Simulation summary

The reaction In-O + NH3 → In-NH2 + H-O of one molecule with one In-O bond in InGaZnO4 glass (at one 2.27 Å bond picked for a low product, with the attacked In bonded to 5 O, and the leaving O to 1 Ga, 2 Zn and 1 In at angles of 90°, 95° and 118° to the bond) was studied in r2SCAN on r2SCAN+rVV10 geometries (remark: barely checked against measurements; a learned potential made the glass; other bonds change too; probably about 0.2 eV too low, to judge by coupled cluster on molecules; the search is unsure in glasses with a metal; the attacked bond doesn't fully break; includes a lasting rearrangement of the glass), where its transition-state energy (relative to the free gas and the empty glass) equals 2.01 eV.
The reaction Si-O + HCl → Si-Cl + H-O of one molecule with one Si-O bond in non-crystalline SiOCN with 11 atom % H (represented by Si40O40N18C10H14) (at one 1.62 Å bond picked as typical, with the attacked Si bonded to 3 O and 1 N, and the leaving O to 2 Si at an angle of 120° to the bond) was studied in r2SCAN+rVV10 (remark: barely checked against measurements; the glass is a bond-switching model; probably about 0.2 eV too low, to judge by coupled cluster on molecules; the attacked bond doesn't fully break; a higher saddle may lie on the way), where its transition-state energy (relative to the free gas and the empty glass) equals 1.80 eV and its activation barrier (from the molecule's lowest state beside the bond) equals 2.01 eV.
The reaction Al-N + H2S → Al-SH + H-N of one molecule with one Al-N bond in AlN glass (at one 1.81 Å bond picked for a low transition state and for a low product, with the attacked Al bonded to 4 N, and the leaving N to 4 Al at angles of 86°, 109° and 126° to the bond) was studied in rev-vdW-DF2 on r2SCAN+rVV10 geometries (remark: barely checked against measurements; a learned potential made the glass; other bonds change too; probably about 0.2 eV too low, to judge by coupled cluster on molecules; the search is unsure in glasses with a metal; the attacked bond doesn't fully break), where its transition-state energy (relative to the free gas and the empty glass) equals 1.84 eV and its activation barrier (from the molecule's lowest state beside the bond) equals 0.59 eV.
Within PBE0-D3(BJ) on r2SCAN+rVV10 geometries, the reaction Si-O + CH3OH → Si-OCH3 + H-O of one molecule with one Si-O bond in Si22C22O33H66 supercell representing low-k OSG (SiCOH) with one terminal methyl per Si (at one 1.63 Å bond picked as typical, with the attacked Si bonded to 3 O and 1 C, and the leaving O to 2 Si at an angle of 130° to the bond) (remark: barely checked against measurements; the glass is a bond-switching model; probably about 0.2 eV too low, to judge by coupled cluster on molecules) is found to have a transition-state energy (relative to the free gas and the empty glass) of 1.54 eV and an activation barrier (from the molecule's lowest state beside the bond) of 1.94 eV.
Within rev-vdW-DF2//r2SCAN+rVV10, the etch step (*Si)3SiCl + Br(g) → (*Si)2SiBrCl + *Si• (Br• breaking the Si-Si back bond) on Cl-terminated Si(111) with one Cl per top-layer Si atom (1.15 nm² cell) (remark: r2SCAN+rVV10 missed its lab check on barriers; semilocal DFT tends to lower or remove radicals' barriers; without the halogen atom's spin-orbit coupling) is found to have a transition-state energy (relative to the separated reactants) of 0.51 eV.
Within RPBE//r2SCAN+rVV10, the etch step (*O)3Si(OH) + HF(g) + NH3(g) → (*O)3SiF + H2O(g) + NH3(g) (HF replacing OH, with NH3 as the proton's relay) on α-quartz SiO2(10-10) with 7.6 vicinal silanols per nm² (1.31 nm² cell) (remark: r2SCAN+rVV10 missed its lab check on barriers; a higher saddle may lie on the way; the saddle covers only a later part of the step) is found to have a transition-state energy (relative to the separated reactants) of 0.57 eV.
The reaction Si-C + H2S → Si-SH + H-C of one molecule with one Si-C bond in hydrogenated amorphous silicon carbide (SiC:H) with 42% H (modelled as Si40C44H60) (lowest found in a search over such bonds) was studied in r2SCAN+rVV10 (remark: barely checked against measurements; the glass is a bond-switching model; probably about 0.2 eV too low, to judge by coupled cluster on molecules), where its transition-state energy (relative to the free gas and the empty glass) equals 1.35 eV.
The etch step (*Ge)SiI3 + I(g) → *Ge• + SiI4(g) (I• breaking the last Si-Ge back bond, from the Si side) on Ge(111), with one H on each top Ge atom (1.25 nm² cell) was studied in r2SCAN+rVV10 (remark: this method missed its lab check on barriers; a barrierless path may exist; semilocal DFT tends to lower or remove radicals' barriers; without the halogen atom's spin-orbit coupling), where its transition-state energy (relative to the separated reactants) equals 0.14 eV.
The reaction Si-Si + H2S → Si-SH + H-Si of one molecule with one Si-Si bond in a-Si:H supercell of composition H12Si108 (hydrogen atomic fraction 10%) (lowest found in a search over such bonds) was studied in rev-vdW-DF2 on r2SCAN+rVV10 geometries (remark: barely checked against measurements; a learned potential made the glass; some cells of the glass have a lower form; probably about 0.2 eV too low, to judge by coupled cluster on molecules), where its transition-state energy (relative to the free gas and the empty glass) equals 0.25 eV.
Within rev-vdW-DF2//r2SCAN+rVV10, the reaction Sb(CH3)3(g) → Sb(CH3)2* + CH3* (dissociative adsorption) at the two atoms of one dimer (bare As and bare As) on clean InAs(001)-β2(2×4) (the dimer is a top one, 2.96 nm² cell) (remark: r2SCAN+rVV10 missed its lab check on barriers; a higher saddle may lie on the way; the saddle covers only part of the step) is found to have a transition-state energy (relative to the separated reactants) of 1.39 eV.
Within rev-vdW-DF2 on r2SCAN+rVV10 geometries, the reaction Si-O + H2S → Si-SH + H-O of one molecule with one Si-O bond in BPSG with an atomic ratio B:P:Si = 3:2:14 (modeled as Si28B6P4O75) (at one 1.62 Å bond picked as typical, with the attacked Si bonded to 4 O, and the leaving O to 2 Si at an angle of 143° to the bond) (remark: barely checked against measurements; the glass is a bond-switching model; probably about 0.2 eV too low, to judge by coupled cluster on molecules) is found to have a transition-state energy (relative to the free gas and the empty glass) of 2.13 eV and an activation barrier (from the molecule's lowest state beside the bond) of 1.65 eV.
The reaction Al-O + NH3 → Al-NH2 + H-O of one molecule with one Al-O bond in LaAlO3 glass (at one 1.76 Å bond picked as typical, with the attacked Al bonded to 4 O, and the leaving O to 2 Al and 1 La at angles of 120° and 134° to the bond) was studied in rev-vdW-DF2 on r2SCAN+rVV10 geometries (remark: barely checked against measurements; a learned potential made the glass; other bonds change too; probably about 0.2 eV too low, to judge by coupled cluster on molecules; the search is unsure in glasses with a metal; the attacked bond doesn't fully break), where its transition-state energy (relative to the free gas and the empty glass) equals 2.06 eV and its activation barrier (from the molecule's lowest state beside the bond) equals 0.18 eV.